compound & space group & case & functional & remark & result & observed \\
\hline
NiAl & Pm-3m & Pt migration by the vacancy mechanism, on Al's site, paired with a vacancy of Al & r²SCAN & not checked against measurements; an upper bound; activation energies built on it missed their lab check & migration energy for three-dimensional diffusion 2.38 eV; peak energy of the highest impurity–vacancy exchange step, measured from the most strongly bound impurity–vacancy pair 1.17 eV & - \\
amorphous oxide with a metal composition of In:Ga:Zn = 1:2:1 & - & O atom (neighbours Ga at 1.81 Å (which has 3 O), In at 2.07 Å (5 O), Zn at 2.07 Å (4 O); 4.4 Å from the defect) at an O vacancy holding one H (charge 0; as H on metal; the missing O was bonded to 1 In, 1 Ga and 1 Zn; nearest metals Ga at 1.8 Å, In at 2.1 Å, Zn at 2.5 Å, Ga at 2.9 Å and Zn at 3.1 Å) & LAK on r2SCAN geometries & not checked against measurements; a learned potential made the glass; it may ionize in a larger cell; this form is never the stable one in HSE06 & ¹⁷O isotropic hfcc -35.5 MHz; smallest-magnitude principal value of the ¹⁷O hyperfine tensor -25.6 MHz; principal ¹⁷O HFCC (middle in magnitude) -26.1 MHz; principal ¹⁷O hyperfine coupling constant of largest magnitude -55.0 MHz & - \\
amorphous SiN:H network in which H makes up 20% of the atoms (Si$_{44}$N$_{62}$H$_{26}$ cell) & - & one H2O molecule, at one cell's lowest site, centred 2.05 Å from the nearest atom of the undisturbed glass, closest contact H to N 1.86 Å & r2SCAN on r2SCAN+rVV10 geometries & not checked against measurements; the glass is a bond-switching model; for the intact gas, which may also react with the glass & ΔE$_{sol}$ (free gas → dissolved state, negative if exothermic) -0.58 eV & - \\
a-SiO$_{2}$ with a surface OH coverage of 4.1 per nm² & - & reaction OH* + CF3COOH → O2CCF3* + H2O, 1.45 nm² cell & rev-vdW-DF2//r2SCAN+rVV10 & r2SCAN+rVV10 missed its lab check on barriers; one patch of a glass that a learned potential made; the slab has a lower form & ΔE‡ (from the adsorbed state) 1.10 eV; transition-state energy relative to the separated reactants 0.17 eV & - \\
the product complex of the gas-phase protolysis Ir(acac)(CO)2 + H2O2 → Ir(OOH)(CO)2 + Hacac & - & singlet; Hacac: acetylacetone (enol), acac: acetylacetonate & PBE0-D3(BJ)//ωB97X-D3(BJ) & not checked against measurements & H(298 K) − ΣH(free reactants, 298 K) 33.2 kJ/mol & - \\
the aqueous cleavage of the Ge-O bond of Ge(OH)3-OSiH3 (a cluster model of SiGe's oxide) by two HF & - & 3 further explicit waters, etchant at 1 mol/L, its parts already together, associative path & LC-ωPBE-D3(BJ)/SMD//B3LYP-D4 & this method missed its lab check; the change with temperature is unreliable & log10(k$_{Eyring}$/s⁻¹) per bond at 80 °C with 1 mol/L pre-associated etchant 3.5 & - \\
RhCl(CO) adsorbed on I-precovered Rh(111) with 4.0 I atoms per nm² & - & 1.01 nm² cell & optB88-vdW//rev-vdW-DF2 & the same calculation in rev-vdW-DF2 missed its lab check on clean surfaces & formation energy relative to Rh(s), CH$_{4}$(g), H$_{2}$O(g), HCl(g) and H$_{2}$(g) 0.50 eV; ΔΔE_ads vs. clean surface (positive = weaker binding) 0.25 eV & - \\
the reaction Ni(iPr-amd)2(g) + SiH2Cl2(g) → NiSi(s) + 2 CH3CH(CH3)NCCH2(g) + 2 CH3CN(g) + C2H2(g) + 4 H2(g) + 2 HCl(g) & - & iPr-amd: N,N'-diisopropylacetamidinate & ωB97M(2) with measured sublimation enthalpies and rev-vdW-DF2's formation energy of the solid & the same calculation in ωB97M-V missed its lab check & heat of reaction at 298 K (ΔH) 8.12 eV & - \\
reaction ZrH$_{2}$(g) + e⁻ → ZrH⁻(g) + H(g) & - & - & PBE0-D3(BJ)//ωB97X-D3(BJ) & not checked against measurements & E$_{th}$ (thermochemical, 0 K) 2.25 eV & - \\
wurtzite OZn & - & interstitial tin ($\mathrm{Sn_{i}}$) diffusion, path: the lowest for long-range travel within one plane, charge +2 & r²SCAN & a rival form or path lies close; not checked against measurements & volume of migration, defined as +∂E$_{m}$/∂p -3.0 Å^3; rate of change of the diffusion barrier with equibiaxial tensile strain in the (001) plane 56 meV/%; min. dE_m/dε over orientations (uniaxial stress ∥ [100], tensile ε > 0) 0 meV/%; highest change in migration barrier per unit tensile strain over all orientations, uniaxial stress along [100] 44 meV/% & - \\
Ag & Fm$\bar{3}$m, #225 & free-standing (111) nanofilm (thickness 3.08 nm), 13 atomic layers, 300 K, current along [1-21] & PBEsol on rescaled r2SCAN geometries & not checked against measurements & ballistic-limit G/W (chemical potential shift Δμ = -0.2 eV) 32.6 G₀/nm; ballistic-limit G/W (chemical potential shift Δμ = -0.1 eV) 33.2 G₀/nm; ballistic-limit G/W (chemical potential shift Δμ = +0.1 eV) 33.8 G₀/nm; ballistic-limit G/W (chemical potential shift Δμ = +0.2 eV) 34.0 G₀/nm & - \\
Si & Fd$\bar{3}$m, #227 & intrinsic SF on (111), with 2×10²⁰ free electrons per cm³ & PBEsol on r2SCAN geometries & not checked against measurements & fault energy per unit area 36.7 mJ/m² & - \\
wurtzite AlN doped with 4.17% B on the cation sites & - & (0001) film at +3% biaxial strain, one quasi-random Al46B2N48 cell & r2SCAN+rVV10 & not checked against measurements & unit-cell edge length a 3.175 angstrom; cell parameter c 4.849 angstrom & - \\
gaseous GaF(NH2)⁻ & - & singlet, anion of: amidofluorogallium & ωB97X-D3(BJ) & - & distance between Ga and F 1.891 angstrom; distance between Ga and N 1.933 angstrom; angle between the Ga–F and Ga–N bonds 94 ° & - \\
monoclinic ZrO2 & P21/c & F on O's site next to interstitial F, in its lowest form at each charge & r²SCAN & the supercell may bias an open shell's anisotropy; not checked against measurements & change in formation energy per unit tensile biaxial strain in the (001) plane for charge state +1 with the Fermi level at the valence band maximum 56 meV/%; formation energy change per unit tensile strain under [100] uniaxial stress, q = +1, E$_{F}$ at the valence band maximum 21 meV/% & - \\
a-TiO$_{2}$ with a surface OH coverage of 4.1 per nm² & - & reaction O-H* + Ru(cymene)(chd) → O-Ru(cymene)(chd·H)* (Ru(cymene)(chd) = (1,3-cyclohexadiene)(p-cymene)ruthenium), 1.46 nm² cell & r2SCAN+rVV10 & not checked against measurements; one patch of a glass that a learned potential made & final-state energy with products adsorbed, relative to reactants at infinite separation -1.79 eV & - \\
amorphous In-Ga-O with In:Ga = 1:5 & - & H atom (neighbours Ga at 1.58 Å (which has 2 O); nearest O at 2.60 and 2.69 Å) at an O vacancy holding one H (charge 0; as H on metal; the missing O was bonded to 3 Ga; nearest metals Ga at 1.8 Å, Ga at 2.1 Å, Ga at 2.3 Å, Ga at 3.2 Å and Ga at 3.3 Å) & LAK on r2SCAN geometries & a learned potential made the glass; it may ionize in a larger cell; this form is never the stable one in HSE06 & l = 0 component of the spin population in the atom's PAW augmentation sphere 0.020 electrons & - \\
interstitial O in amorphous InGaZnO4 of low density (5.53 g/cm³) & - & charge -2, as an oxide ion, with O bonded to Zn at 1.96 Å, Zn at 1.97 Å, In at 2.10 Å, In at 2.25 Å & r²SCAN & a learned potential made the glass & highest harmonic wavenumber of the defect with the host atoms frozen 546 cm^-1; Bader partial charge on that oxygen -1.29 e & - \\
amorphous MoO$_{3}$, OH coverage 4.1 nm⁻² (native MoOx model) & - & MoCl5 adsorbed on a full inhibitor layer of butanethiol (bound by BuSH + OH* → C4H9S* + H2O; 4.1 per nm²), less one molecule per cell,, 1.46 nm² cell & transition-state theory on optB88-vdW//r2SCAN+rVV10 & not checked against measurements; one patch of a glass that a learned potential made; with estimated vibrations & Arrhenius activation energy of molecular desorption at 400 °C 1.03 eV; base-10 logarithm of the rate constant for desorption of the intact molecule in s⁻¹ at 250 °C 7.9; base-10 logarithm of the rate constant for desorption of the intact molecule in s⁻¹ at 400 °C 10.1; base-10 logarithm of the rate constant for desorption of the intact molecule in s⁻¹ at 550 °C 11.5 & - \\
SiF$_{2}$CH$_{3}$(ads) → SiFCH$_{3}$(ads) + F(ads) on Si-terminated tetragonal WSi$_{2}$(112) & - & - & optB88-vdW//rev-vdW-DF2 & not checked against measurements & reaction energy E$_{rxn}$, non-interacting separate adsorbates -0.11 eV & - \\
Si$_{27}$C$_{18}$O$_{45}$H$_{54}$ model of porous organosilicate glass (SiCOH) with two methyls for every three silicon atoms & - & reaction Si-CH3 + NH3 → Si-NH2 + CH4 of one molecule with one Si-CH3 bond, at one 1.84 Å bond picked for a low transition state and for a low product, with the attacked Si bonded to 3 O and 1 C, and the leaving C to 3 H and 1 Si at angles of 111°, 111° and 111° to the bond & transition-state theory on r2SCAN+rVV10 & not checked against measurements; the glass is a bond-switching model; no tunnelling or back reaction & common logarithm of the preexponential factor A in s⁻¹ (T = 25 °C, zero-point contribution included) 12.4; log10 of the first-order rate constant in s⁻¹ at 400 °C for a molecule adjacent to the bond -6.0; reaction rate per bond at 400 °C in equilibrium with a gas reservoir at 1 bar (log10 of the value in s⁻¹) -8.9; common logarithm of the preexponential factor A in s⁻¹ (T = 400 °C, zero-point contribution included) 11.3; log10 of the first-order rate constant in s⁻¹ at 900 °C for a molecule adjacent to the bond 1.0; reaction rate per bond at 900 °C in equilibrium with a gas reservoir at 1 bar (log10 of the value in s⁻¹) -2.6 & - \\
fluorinated m-HfO$_{2}$($\bar{1}$11) (18.3 F/nm²) with adsorbed SnCl$_{4}$ & - & coverage 0.76 per nm², intact & ωB97M-V//r2SCAN+rVV10 & not checked against measurements; the surface is metastable, as it has a lower form & electronic adsorption energy ΔE$_{ads}$, exothermic negative -0.60 eV & - \\
Mo & Im$\bar{3}$m, #229 & (4 3 3) slab, unreconstructed, vicinal to (211) & RPBE on rescaled PBEsol geometries & not checked against measurements & E$_{vac}$ − E$_{F}$ 3.77 eV & Mo (Im-3m): work function = 4.55 eV (zero-temperature intercept of linear fit in T) \\
Hf(NH$_{2}$)$_{3}$ + Cl⁺ + 2e⁻ channel in the electron ionization of gas-phase HfCl(NH$_{2}$)$_{3}$ & - & - & r2SCAN-D4//ωB97X-D3(BJ) & not checked against measurements & E$_{th}$ (thermochemical, 0 K) 18.50 eV & - \\